Simulation summary

1. the reaction CH4* → CH3* + H* on Al-terminated Al3Ti(110) precovered with 8.6 CH3 per nm², 1.4 nm² cell: harmonic transition-state theory on rev-vdW-DF2 (remark: this method missed its lab check on clean surfaces' barriers; the layer has a lower arrangement that the search missed; the surface itself rearranges; counts from the reactant's rearranged layer; the top may be too high, as its layer is in a higher form than the reactant's; the layer is metastable) log10 of the reaction probability per collision from the gas (300 °C, if the layer doesn't block it) -24.7
2. cubic yttrium(III) oxide, N_O-V_Y associate, charge -1, spin 1/2, on the Y site with 6 O at a mean 2.28 Å, about C1 symmetry, nucleus: Y with 6 O at 2.22 to 2.37 Å, 3.31 Å from the atom with the most spin: HSE06 (remark: this charge is never the stable one; the isotropic part lacks core polarization) principal ⁸⁹Y hyperfine value (smallest in size) -0.66 MHz, principal ⁸⁹Y hyperfine value (middle in size) -0.77 MHz, principal ⁸⁹Y hyperfine value (largest in size) -1.87 MHz
3. amorphous Ga-Zn oxide (Ga:Zn = 2:1), Zn atom (with a share of the trapped electrons; neighbours O at 1.90, 2.01 and 2.46 Å; nearest metal Ga at 2.36 Å; 2.55 Å from the defect) at interstitial H (charge -1; as a hydroxyl; nearest metals Ga at 2.4 Å, Zn at 2.5 Å, Zn at 2.6 Å, Zn at 2.6 Å and Ga at 2.7 Å): LAK ΔSCF on r²SCAN geometries (remark: not checked against measurements; a learned potential made the glass; metals trap two of the electrons; includes a lasting rearrangement of the glass; without the cell's charged background, about 0.2 eV higher per unit of positive charge) core-level Zn 2p binding-energy shift (relative to its element's mean in the defect-free film) -0.03 eV
4. wurtzite zinc oxide (P6_3mc, No. 186), substitutional Tc impurity at the Zn site, q = +2, S = 1/2, approximate Cs symmetry: HSE06 (remark: the ground state is unsure) net spin on all the O atoms 0.16 electrons, net spin on all the Tc atoms 0.82 electrons, net spin on all the Zn atoms 0.02 electrons
5. amorphous Al2O3 surface with OH at an areal density of 7.2 nm⁻², C atom (bonded to 3 H and C) of intact adsorbed BuPO3H2, coverage 0.45 × 10¹⁴ cm⁻²: r²SCAN ΔSCF on r²SCAN+rVV10 geometries (remark: its lab check passed, but had no case like this; one small patch, and a learned potential made the glass; the surface is metastable, as it has a lower form) core-level C 1s binding energy (from the vacuum level of the adsorbate-free surface, calibrated to one measured line) 289.85 eV
6. monoclinic hafnium dioxide (P2_1/c, No. 14), In_Hf-Nb_Hf associate, charge -1, spin 1/2, about C1 symmetry, nucleus: O with 1 Nb at 1.94 Å, 1 Hf at 2.10 Å and 1 In at 2.13 Å, 1.94 Å from the atom with the most spin: r²SCAN on HSE06 geometries (remark: the sign means little, as η is near 1) quadrupole coupling eQVzz/h of ¹⁷O -1.35 MHz
7. amorphous gallium zinc oxide with an atomic Ga:Zn ratio of 1:5, Zn atom (bonded to 4 O; 2.57 Å from the defect) at interstitial H (charge -1; as a hydroxyl; nearest metals Zn at 2.3 Å, Zn at 2.3 Å, Zn at 2.4 Å, Zn at 2.6 Å and Zn at 2.9 Å): r²SCAN (remark: such values missed their lab check; a learned potential made the glass; it may ionize in a larger cell; metals trap two of the electrons, and in HSE06 such forms are almost never as stable as charge +1; includes a lasting rearrangement of the glass) quadrupole coupling C_Q of ⁶⁷Zn 11.4 MHz, field-gradient asymmetry η 0.66
8. interstitial O near the interface of amorphous Al2O3 on amorphous InGaZnO4, 4.4 Å into the amorphous InGaZnO4 from interface 1, bonded to 2 O at charge +2, bonded to 2 Ga + 1 Zn at charge -2: HSE06 (remark: one site in one model; its depth differs with its charge) net spin moment (charge state +2) 0.00 μB, length of the O atom's shortest bond, to O (charge state +2) 1.415 Å, intrinsic atomic orbital (IAO) charge of the O atom (charge state +2) 0.01 e
9. Ge dangling bond with three Ge back-bonds in the near-interface region of Ge(001) covered by HfO2, 0.7 Å into the Ge from interface 2, the lower (001) face of Ge against HfO2, total charge 0, reaction: Ge• + HF → Ge-F + H: RPBE (remark: one path at one site in one model; the released atom ends up bonded, not free; not checked against measurements) forward barrier 0.00 eV
10. bare W(110), C atom (bonded to H, N and 2 C; one of 2 alike) of intact adsorbed SiH3(NiPr2), coverage 0.88 per nm²: r²SCAN+rVV10 (remark: partly dissociated, with a bond stretched by over 18%; at best metastable, as a reacted form is lower) bond length C-H 1.09 Å, bond length C-N 1.48 Å, bond length C-C 1.53 Å, height above the adsorbate-free surface's top heavy atom 4.2 Å
11. bare amorphous InGaZnO4 substrate, O atom (bonded to C, and to Zn of the surface) of intact adsorbed dicobalt hexacarbonyl tert-butylacetylene, coverage 0.86 × 10¹⁴ cm⁻²: HSE06 ΔSCF on r²SCAN+rVV10 geometries (remark: not checked against measurements; one small patch, and a learned potential made the glass) core-level O 1s binding-energy shift (relative to O bonded to C in gaseous CCTBA) 0.18 eV
12. one F atom replacing one O atom in amorphous In-Ga-Zn oxide (In:Ga:Zn atomic ratio 2:1:1), O position with first-shell Ga at 1.83, 1.88 Å and In at 2.12 Å in the undefected host, E_F at the CB minimum, (1/2)F2 and (1/2)O2 as energy references: HISS (remark: a learned potential made the glass; not checked against measurements; one site in one model) formation energy (charge +1) 0.14 eV
13. amorphous indium gallium oxide with an atomic In:Ga ratio of 2:1, O atom (bonded to 3 In; 3.14 Å from the defect) at an O vacancy holding one H (charge +1; as H on metal; the missing O was bonded to 4 In; nearest metals In at 2.1 Å, In at 2.1 Å, In at 2.4 Å, In at 2.5 Å and Ga at 3.4 Å): LAK on r²SCAN geometries (remark: such values missed their lab check; a learned potential made the glass) quadrupole coupling C_Q of ¹⁷O 3.45 MHz
14. uptake of C3H2O4²⁻ by [Ga(C3H2O4)2(H2O)2]⁻ in aqueous solution, yielding [Ga(C3H2O4)3]³⁻ + 2 H2O, ligand, in any protonation state: malonate: ωB97M-V/SMD//B3LYP-D4 with no outer waters (remark: this method missed its lab check; the method's mean absolute error on like measurements is 9.3 log units) log10 of the binding constant at 25 °C 12.5, standard Gibbs energy of reaction at 25 °C -71.4 kJ/mol
15. H-terminated 4H-SiC(000-1) with one H bonded to every topmost C, recoil ejection of Si from the surface, outward normal impulse on the silicon atom, bound to the surface via 4 carbon neighbors and recessed 1.70 Å from the highest atom, 0.98 nm² simulation cell at 0 K: r²SCAN molecular dynamics (remark: not checked against measurements; from the kinematics of one elastic head-on hit from behind, so not a sputtering threshold) minimum He ion energy to give the threshold recoil 39.7 eV, minimum Ne ion energy to give the threshold recoil 17.8 eV, minimum Ar ion energy to give the threshold recoil 17.9 eV, minimum Kr ion energy to give the threshold recoil 23.1 eV, minimum Xe ion energy to give the threshold recoil 29.9 eV, minimum electron energy to give the threshold recoil 188 keV
16. gas-phase protolysis Ru(Me-amd)2(CO)2 + CH3CH(CH3)OH → Ru(CH3CH(CH3)O)(Me-amd)(CO)2 + HMe-amd, HMe-amd: N,N'-dimethylacetamidine, Me-amd: N,N'-dimethylacetamidinate: ωB97X-D3(BJ) H-N distance (new bond in the second product) 1.00 Å, H-N Mayer bond order (new bond in the second product) 0.97
17. a C dangling bond (backed by three Si) with Al in place of the C near the interface of SiO2 on the polar faces of 4H-SiC, 0.9 Å into the 4H-SiC from interface 2, the C face, (000-1), of 4H-SiC against SiO2: r²SCAN (remark: one site in one model; shallow levels aren't counted; includes a wider rearrangement of the stack; its depth differs with its charge) stable charge with the Fermi level at the VBM of 4H-SiC 4 e, stable charge with the Fermi level at the CBM of 4H-SiC -1 e
18. wurtzite beryllia, B_Be-H_i associate, charge -4, C1 symmetry, local vibrational mode: the 2nd highest of 2, a bend or wag of H across its bond to B: PBEsol at r²SCAN's lattice (remark: the structure may be metastable in r2SCAN) harmonic wavenumber 1156 cm-1
19. nickel monoaluminide (NiAl) (Pm-3m, No. 221), random distribution of Mg on the Al sublattice, concentration 12% on the aluminum sublattice, 6.1 per 100 sites overall: GGA-PBEsol density 5.96 g/cm³, volume change from the perfect crystal with as many sites (uncertain by 0.5 points or more) 1.9 %
20. Si2Cl6* dissociation to 2 SiCl3* on Si-terminated C54-phase TiSi2(111) with a CH3CH(CH3)O coverage of 3.7 nm⁻², lateral cell area: 1.36 nm²: rev-vdW-DF2 (remark: this method missed its lab check on clean surfaces' barriers; the barrier may be too high, as the path starts above the reactants' lowest state; the surface itself rearranges; the layer rearranges into a higher form than its reference, and a lower one may exist; only an estimate, as no saddle converged; the clean surface's value is doubtful) energy of the transition state less that on the clean surface, both relative to the gas 0.96 eV
21. β-gallia, Fe_Ga-Mg_Ga associate, -1 charge state, spin-5/2, at Ga sites with 6 and 6 O neighbors at average distances of 2.00 and 2.00 Å respectively, near-C1 symmetry: HSE06 net spin on all the Fe atoms 4.30 electrons, net spin on all the Ga atoms 0.04 electrons, net spin on all the Mg atoms 0.00 electrons, net spin on all the O atoms 0.67 electrons
22. α-quartz silicon dioxide (P3_221, No. 154), Zr_Si-V_O associate, M_tot = 0 μ_B at q = 0, M_tot = 1 μ_B at q = -1: DD-r²SCAN (remark: from an extrapolated curve; such barriers missed their lab check, and real ones can be far lower) classical capture barrier from the configuration-coordinate curves (electron capture at charge 0) 0.25 eV
23. β-Si3N4(0001) (NH2: 6.0 nm⁻², NH: 6.0 nm⁻²), band of the bend of NH bonded to Mo and Si (mixed with the Mo-N stretch of N bonded to C and Mo; one mode per cell) at the reacting site after the step N-H* + Mo(NtBu)2(NMe2)2 → N-Mo(NtBu)2(NMe2)* + HNMe2, A_cell = 1.5 nm²: r²SCAN+rVV10 (remark: such values missed their lab check in r2SCAN+rVV10; the product may have lower forms) harmonic wavenumber 1128 cm-1
24. amorphous gallium zinc oxide with an atomic Ga:Zn ratio of 1:1, Zn atom (bonded to 4 O; 2.41 Å from the defect) at interstitial H (charge -1; as a hydroxyl; nearest metals Zn at 2.4 Å, Zn at 2.4 Å, Zn at 2.5 Å, Zn at 2.6 Å and Ga at 2.7 Å): r²SCAN (remark: not checked against measurements; a learned potential made the glass; metals trap two of the electrons; includes a lasting rearrangement of the glass; without the cell's charged background, about 0.2 eV higher per unit of positive charge; with the core hole its sign may differ) initial-state Zn 1s binding-energy shift (relative to its element's mean in the defect-free film) -0.20 eV, initial-state Zn 1s binding-energy shift (relative to the same atom without the defect) -0.01 eV
25. SiCl4* → SiCl3* + Cl* on I-precovered, Si-terminated TaSi2(10-12) (6.5 I/nm²), lateral cell area: 1.53 nm²: r²SCAN+rVV10//rev-vdW-DF2 (remark: the same calculation in rev-vdW-DF2 missed its lab check on clean surfaces' barriers; the surface itself rearranges; an adsorbed state may be short-lived; the barrier may be too high, as the path starts above the reactants' lowest state; the layer rearranges into a higher form than its reference, and a lower one may exist; the search may have missed a lower arrangement of the layer; DFT didn't follow the whole path) activation barrier from the adsorbed reactant 3.28 eV
26. Se-doped InAlP2 (P4̅m2), 6.25% Se_P, 1.4×10²¹ cm⁻³, non-SOC calculation, ordered alloy host at its undoped r2SCAN lattice constants, periodic neutral impurity array: TASK on r²SCAN geometries (remark: the same calculation in HSE06 missed its lab check; the sampled k-points may miss some valleys) optical effective mass (undoped host with as many electrons in jellium) 0.455 m_e, unscreened plasma energy (undoped host with as many electrons in jellium) 2.03 eV
27. TiO2:Er,H (rutile, 1 Er_Ti + 1 H_i in 16 f.u.), lowest-energy config. found, stress σ = 0, s.g. P1: r²SCAN+rVV10 (remark: not checked against measurements; the rutile cell can't hold a distortion that may lower it; 4f levels left out) share of O in the valence band edge 0.97, share of Ti in the conduction band edge 0.95, share of O in the conduction band edge 0.05
28. cleavage of the SiF2-O Si-O bond in ring SiF2O(SiH2O) (strained-SiO2 cluster model) by HF in the presence of H3O⁺, in water, 3 additional explicit water molecules, 1 M preassociated etchant, associative pathway: ωB97M-V/SMD//B3LYP-D4 (remark: this method missed its lab check; in ωB97M-V/SMD it lies below a neighboring minimum, so is no barrier from that side) Gibbs energy of the first transition state relative to the separated reactants (Si-F forms and H transfer, 25 °C) 32.5 kJ/mol, Gibbs energy of the second transition state relative to the separated reactants (Si-O breaks and H transfer, 25 °C) -41.2 kJ/mol
29. bare CoSi2(111), ending in a Si-Co-Si trilayer, ordered monolayer of the amine C6H7N (R-NH2 → RNH2*, R = phenyl), areal density 3.28 nm⁻², 2-molecule supercell: optB88-vdW on rev-vdW-DF2 geometries (remark: not checked against measurements; not every molecule is bonded to the surface) reaction energy per molecule (from the uncoated surface and the gas, negative if favourable) -1.09 eV
30. bare Ni(111) surface, ordered monolayer of the sulfonic acid C12H26O3S (R-SO3H → RSO3* + ½ H2, R = dodecyl), areal density 3.21 nm⁻², 1-molecule supercell: rev-vdW-DF2 (remark: this kind of calculation missed its lab check; such tilts were far too large) tilt of the tails from the surface normal 57 degrees
31. the reaction Rh(EtCp)(cod)* → Rh(cod)* + (EtCp)* on Rh(111) precovered with 5.7 CO per nm², 1.57 nm² cell, cod: 1,5-cyclooctadiene: harmonic transition-state theory on optB88-vdW//rev-vdW-DF2 (remark: the same calculation in rev-vdW-DF2 missed its lab check on clean surfaces' barriers; any barrier to entering the layer is left out; the saddle is mainly another motion than the bond's breaking; may be too fast, as any rise to the separated fragments isn't counted) log10 of the reaction probability per collision from the gas (300 °C, if the layer doesn't block it) 0.0
32. monoclinic ZrO2 (P21/c), Hf on Zr's site next to Si on Zr's site, charge -1, C1 symmetry, local vibrational mode: the 2nd highest of 2, mainly a stretch of O-Si: r²SCAN (remark: its lab check passed, but had no case like this; may lie within the host's longitudinal optical band) isotope shift of the harmonic wavenumber (³⁰Si in place of ²⁸Si at the defect's Si) -6.2 cm-1, isotope shift of the harmonic wavenumber (¹⁸O in place of ¹⁶O at an O 1.66 Å from the defect's Si) -31.2 cm-1